Calculated properties

orthorhombic NaLi$_2$Sb (Imm2) | DFT-r2SCAN | theoretical energy band gap: 1.13 eV
Y2MoO3(SeO3)3 (P-1) | DFT-r2SCAN | heat of formation: -2.07 eV/atom